Ca2Hf3ZrIr4 [C222] was studied in WC (remark: doubtful: it includes the strain energy of another functional's geometry), where its ΔE<sub>mix</sub> vs. I4/mmm CaHf<sub>2</sub>Ir<sub>2</sub> and I4/mmm CaZr<sub>2</sub>Ir<sub>2</sub> equals 0.112 meV/atom. CaHfZrIr2 [I-4m2] was studied in HSE (remark: doubtful: it includes the strain energy of another functional's geometry), where its ΔE<sub>mix</sub> vs. I4/mmm CaHf<sub>2</sub>Ir<sub>2</sub> and I4/mmm CaZr<sub>2</sub>Ir<sub>2</sub> equals 1.337 meV/atom.